Calculated properties

With PBEsol, we obtain for O substituting for N in Ti2InN (R3m) (1 in 7) a substitutional energy of -0.97 eV.

Calculations on Au$_{2}$MnZn(1 1 0) surface (Fm$\bar{3}$m, no. 225) (6.6 Å slab) with MACE-MPA-0 (machine-learned potential) yield a surface energy γ of 0.80 J/m².

With r2SCAN, we obtain for the neutral Ge vacancy in Co$_{2}$GeLa$_{5}$ (Fmmm, no. 69) (32-atom simulation cell, with respect to the elemental phases) a defect formation enthalpy ΔH$_{f}$ of 2.54 eV.

Calculations on a Cd-for-Si substitution in alpha-quartz silica (1 in every 18 substituted) with PBEsol+SOC yield a net spin magnetic moment per cell of 1.999 μ_B, a maximum local spin moment of 0.353 μ_B and a magnitude of the largest atomic orbital magnetic moment of 0.023 μ_B.

With MS1, we obtain for ordered ZnAl$_{0.5}$Ga$_{1.5}$Se$_{2}$S$_{2}$ (P222, no. 16) a calculated energy gap of 1.99 eV.

Calculations on V substituting for Sn in ZnSnSb2 (I-42d) (10% V) with Hartree-Fock (remark: doubtful: the k-mesh, or the interpolation on it, may be too coarse) yield a net spin magnetic moment per cell of 3 μ_B.

Calculations on ordered Mg$_{0.5}$Cd$_{0.25}$Hg$_{0.25}$Se(11$\bar{2}$0) surface (P3m1, no. 156) (8.6 Å slab) with PBEsol yield an EA of 4.21 eV.

With SCAN, we obtain for MgPbSSe(11$\bar{2}$0) surface (P$\bar{6}$m2, no. 187) (6.0 Å slab) (remark: doubtful: it includes the strain energy of another functional's geometry) a surface energy γ of 0.58 J/m².

With rVV10, we obtain for a sheet of HgTeSe2 (C2/m) (1 layer) a cleavage energy of 0.57 J/m².

With r2SCAN+D3(BJ), we obtain for the neutral In vacancy (next to 1 Ga and 3 S) in GaIn$_{2}$SSe$_{2}$ (P3m1, no. 156) (36-atom supercell) (remark: doubtful: the moment doesn't fit the electron count, so bands are partly filled on this k-mesh) a net spin magnetic moment per cell of 0.875 μ_B and a maximum local spin moment of 0.066 μ_B.

With HSE06, we obtain for a Ga-for-Ni substitution (next to 7 Al, 1 Cu and 6 Ni) in Al$_{5}$CuNi$_{6}$ (C2/m, no. 12) (1 in every 12 substituted) an average DOS within approximately ±0.4 eV of the Fermi level of 0.285 states/eV per atom.

With PBEsol, we obtain for the (11-20) surface of NiCu3 (P-6m2) (7.5 Å film) a net magnetic moment μ of 0.09 μB per atom.

Calculations on a neutral native Al interstitial in Al$_{5}$Mn (P2$_{1}$/m, no. 11) (36-atom supercell) with HSE06 yield an average DOS within approximately ±0.4 eV of the Fermi level of 0.271 states/eV per atom.

With HSE06, we obtain for F$_{6}$Fr$_{2}$InNa(1 1 0) surface (Fm$\bar{3}$m, no. 225) (9.5 Å slab) a surface energy γ of 0.30 J/m².

With rev-vdW-DF2, we obtain for LaPt(1 1 0) surface (Fm$\bar{3}$m, no. 225) (8.4 Å slab) a surface energy γ of 1.18 J/m².

Calculations on AgAlFeGaRh$_{4}$ (I$\bar{4}$m2, no. 119) with PBEsol yield an atomic volume of 13.7 A^3/atom.